formula, space group, functional, result
Hf1 Ni1 Zn2, "Cmcm, orthorhombic", r2SCAN meta-GGA, total DOS at the Fermi energy calculated with SOC 0.52 per eV per atom; spin-orbit-corrected cohesive energy E_coh 3.71 eV atom⁻¹
Ba1 In2 Ir1, "Cmcm, orthorhombic", r2SCAN meta-GGA, total DOS at the Fermi energy calculated with SOC 0.50 per eV per atom
Mo1 Pd12 Sn3, "P4/mmm, tetragonal", r2SCAN meta-GGA, total DOS at the Fermi energy calculated with SOC 0.33 per eV per atom
Au6 Pd1 Sn1, "P-6m2, hexagonal", r2SCAN meta-GGA, total DOS at the Fermi energy calculated with SOC 0.32 per eV per atom
HfNbMo, Imma, r2SCAN meta-GGA, total DOS at the Fermi energy calculated with SOC 0.93 per eV per atom
Hf2 Sn1 Zn2, "Cmmm, orthorhombic", r2SCAN meta-GGA, total DOS at the Fermi energy calculated with SOC 0.46 per eV per atom
Ir1 Rh2 Sc1, "Cmmm, orthorhombic", r2SCAN meta-GGA, total DOS at the Fermi energy calculated with SOC 0.74 per eV per atom; spin-orbit-corrected cohesive energy E_coh 5.80 eV atom⁻¹
Ir7 V3, "C2/m, monoclinic", r2SCAN meta-GGA, total DOS at the Fermi energy calculated with SOC 0.69 per eV per atom; spin-orbit-corrected cohesive energy E_coh 6.38 eV atom⁻¹
ordered Ni2Sb0.5As0.5, "Imma, orthorhombic", r2SCAN meta-GGA, total DOS at the Fermi energy calculated with SOC 0.62 per eV per atom
Mo12 Pt1 Si3, "Pmmm, orthorhombic", r2SCAN meta-GGA, total DOS at the Fermi energy calculated with SOC 0.45 per eV per atom
Mg8PtAu2, C2/m, r2SCAN meta-GGA, total DOS at the Fermi energy calculated with SOC 0.34 per eV per atom
Pt4 Sn5, "P63/mmc, hexagonal", r2SCAN meta-GGA, total DOS at the Fermi energy calculated with SOC 0.31 per eV per atom